Simulation summary

Calculations on an In atom (with a share of the trapped electrons; neighbours O at 2.01, 2.18 and 2.21 Å; nearest metal In at 2.77 Å; 2.19 Å from the defect) at an O vacancy (charge 0; the missing O was bonded to 2 In and 1 Zn; nearest metals In at 2.1 Å, In at 2.2 Å, Zn at 2.5 Å, Zn at 2.8 Å and Zn at 3.6 Å) in amorphous InGaZnO4 of low density (4.75 g/cm³) with r2SCAN ΔSCF (remark: not checked against measurements; a learned potential made the glass) yield an In 3d XPS binding energy shift vs. the mean over In atoms in the defect-free film of 0.08 eV.
Calculations on a Zn atom (neighbours O at 1.87, 1.91 and 1.99 Å; H at 1.74 Å; nearest metal Ga at 2.98 Å; 1.74 Å from the defect) at an O vacancy holding two H (charge +2; as one H on metal and a hydroxyl; the missing O was bonded to 2 In and 2 Zn; nearest metals Zn at 1.8 Å, In at 2.1 Å, In at 2.4 Å, Zn at 3.0 Å and Ga at 3.4 Å) in In-Ga-Zn oxide (amorphous, 1:1:2 metal atomic ratio) with LAK on r2SCAN geometries (remark: such values missed their lab check; a learned potential made the glass; the sign means little, as η is near 1) yield a ⁶⁷Zn quadrupole coupling C_Q (eQV_zz/h) of 19.4 MHz and an asymmetry ηQ of the quadrupole coupling tensor of 0.92.
With DFT-PBEsol, we obtain for He_{i} in aluminum (lowest-energy state along the hop path) (remark: a rival form or path lies close; this method missed its lab check) a principal value of the isotropic elastic dipole tensor, P (positive = expansive) of 6.8 eV.
Calculations on the 180° ferroelectric domain wall parallel to (100) in the polar orthorhombic (Pca2_1) phase of Hf0.5Zr0.5O2 (with the tetragonal pattern reversed and the polar layers in register, cations ordered in planes that alternate along c, at +2% biaxial strain across the polar axis) with DFT-PBEsol (remark: not checked against measurements) yield a wall energy of 322.9 mJ/m², a barrier per unit wall area for the whole wall to advance one step, oxygen through the cation plane of 26.9 mJ/m² and a change in P across the wall, with O moving through the cation plane of 139.7 μC/cm².